DFT results

Task: estimate the r²SCAN result for tetragonal ordered Ta$_{0.5}$Nb$_{1.5}$MnRu$_{3}$ (I4mm).
Answer: net magnetic moment 0.8 μB per atom

Task: estimate the PET-OMat-S (machine-learned potential) result for a neutral Au vacancy (site 1 of 3) in MnAu5Zn2 (Pbam) (32-atom cell, from the pure elements).
Answer: formation energy 0.7 eV

Task: estimate the LDA result for hexagonal Fe$_{7}$Co (P-6m2) (remark: doubtful: the cells may be in different spin or electronic states, so their differences needn't come from the stated change).
Answer: density of states within about 0.4 eV of the Fermi level 1.335 states/eV per atom

Q: What does MACE-MPA-0 (machine-learned potential) give for HfZn8 (I4/mmm)?
A: The bulk modulus is 89 GPa.

Q: What does SevenNet-l3i5 (machine-learned potential) give for S$_{O}$ (next to 1 Al) in tetragonal tricalcium aluminate (I4/mmm) (1/30 substitution)?
A: The substitution energy is 3.3 eV.

Q: What does PBEsol give for orthorhombic FrCuO$_{2}$ (Cmcm)?
A: The volume is 22 Å³ per atom.

Task: estimate the r²SCAN result for a neutral Ga-on-Ag antisite (site 2 of 4) in Sr2Ag5Ga3 (P-4m2) (30-atom cell, from the pure elements).
Answer: formation energy -0.2 eV

Q: What does r2SCAN+D3(BJ)-ATM give for Sb$_{Zr}$ in triclinic Hf$_{2}$ZrS$_{4}$Se$_{2}$ (P1) (1/4 substitution)?
A: The substitution energy is 5.0 eV.

Q: What does PET-OMAD-S (machine-learned potential) give for V$_{W}^{×}$ in cubic Nb$_{6}$WRh (Pm-3) (32-atom cell, chemical potentials of the pure elements)?
A: The formation energy is 2.4 eV.

Task: estimate the HISS result for the (100) surface of FrK2NbO4 (I-42m) (13.0 Å film).
Answer: calculated band gap 5.1 eV

Q: What does r2SCAN+D4 give for V$_{Rb}^{×}$ in rhombohedral Cs$_{3}$Rb$_{2}$AuBi$_{2}$ (R-3m) (periodic cell with 32 atoms)?
A: The net spin moment of the cell is 0.959 μB and the largest spin moment on one atom is 0.051 μB.

Task: estimate the HSE12s result for the (001) face of monoclinic Ti$_{4}$W (P2$_{1}$/m) (20.7 Å thick layer).
Answer: density of states within about 0.2 eV of the Fermi level 0.832 states/eV per atom

Task: estimate the PBEsol result for the (001) face of monoclinic AlBiS$_{2}$ (P2/c) (11.8 Å thick layer).
Answer: density of states within about 0.2 eV of the Fermi level 0.153 states/eV per atom

Task: estimate the HSE06 result for I$_{Te}$ (site 1 of 2) in orthorhombic ordered HgS$_{0.4}$Te$_{0.6}$ (F222) (1/9 substitution).
Answer: substitution energy 0.2 eV

Task: estimate the PBEsol result for the (110) face of cubic RhAuCuZn (F-43m) (4.3 Å thick layer).
Answer: density of states within about 0.2 eV of the Fermi level 0.558 states/eV per atom

Task: estimate the MACE-MPA-0 (machine-learned potential) result for orthorhombic PtCo$_{3}$Si$_{2}$ (Pmc2$_{1}$).
Answer: bulk modulus 236 GPa